rVV10 gives Ge2TiF8 in C2/m, no. 12 a mean bond length between the Ge site and its 5 nearest neighbours of 2.197 Å.